- CsInMo2O8 [P-3m1]: HSE06 hybrid DFT calculated density 3.781 g/cm^3, mean distance to the closest neighbouring atom 1.910 Å, unit-cell edge length a 5.872 Å, unit-cell parameter c 8.346 Å, average nearest-neighbor distance at the 20-coordinate Cs site 3.699 Å
- Ti2MoAlC2 [P3m1]: r2SCAN meta-GGA calculated density 5.391 g/cm^3, mean distance to the closest neighbouring atom 2.218 Å, unit-cell edge length a 3.055 Å, unit-cell parameter c 18.50 Å, mean first-shell distance ⟨R⟩ for the Mo site 2.165 Å
- LuScSe2 [P4/mmm]: r2SCAN meta-GGA calculated density 7.364 g/cm^3, mean distance to the closest neighbouring atom 2.771 Å, unit-cell edge length a 3.921 Å, unit-cell parameter c 5.543 Å, average nearest-neighbor distance at the 6-coordinate Lu site 2.772 Å
- Ni5Pb [Cmmm]: r2SCAN meta-GGA calculated density 11.14 g/cm^3, mean distance to the closest neighbouring atom 2.493 Å, unit-cell edge length a 3.726 Å, unit-cell edge length b 10.93 Å, unit-cell parameter c 3.666 Å, average nearest-neighbor distance at the 12-coordinate Pb site 2.654 Å